Simulation summary

| Compound | Case | Method | Remark | Δz of the departing fragment at 131.11 fs [Å] | Δz of the departing fragment at 172.74 fs [Å] | Δz of the departing fragment at 219.7 fs [Å] | Δz of the departing fragment at 269.36 fs [Å] |
|---|---|---|---|---|---|---|---|
| reconstructed m-HfO2(001) (initially bare) with 0.9 O→S substitutions per nm² | recoil ejection of Hf from the surface, kick along the outward normal to the Hf atom, which has 5 Hf-O and 1 Hf-S bonds to the surface and lies 0.88 Å below the highest atom, 1.06 nm² cell at 0 K, one trajectory after a recoil of 15.38 eV, the departing fragment being the kicked atoms with any ligands that hung on them, less any that have broken away | r²SCAN molecular dynamics | may be off, as the trajectory didn't conserve energy well | 3.52 | 4.02 | 4.51 | 5.02 |